| Crystal | Case | Theory | Result |
|---|---|---|---|
| fifth transition state in the aqueous cleavage of the Ge-N bond of GeF3-NH2 (a cluster model of the oxidised surface of a nitride of Ge) by water | 3 further explicit waters, in pure water, associative path; at this point: Ge-N breaks and H transfer | B3LYP-D4/C-PCM | Ge–N distance to the leaving group 2.922 Å; imaginary frequency magnitude 159 1/cm |
| third transition state in the aqueous cleavage of the Ge-N bond of GeF3-NHGe(OH)3 (a cluster model of the oxidised surface of a nitride of Ge) by HCl | 3 further explicit waters, etchant at 1 mol/L, its parts already together, associative path; at this point: Ge-O forms | B3LYP-D4/C-PCM | Ge–N distance to the leaving group 2.017 Å; imaginary frequency magnitude 61 1/cm; internuclear distance of the nascent Ge–O bond 3.186 Å; attack angle relative to the bond to the leaving group 92 degrees |
| fifth intermediate in the aqueous cleavage of the Ge-N bond of GeF3-NHGe(OH)3 (a cluster model of the oxidised surface of a nitride of Ge) by H2O2 (keeping its O-O bond) | 3 further explicit waters, etchant at 1 mol/L, associative path; at this point: adduct | B3LYP-D4/C-PCM | Ge–N distance to the leaving group 2.063 Å |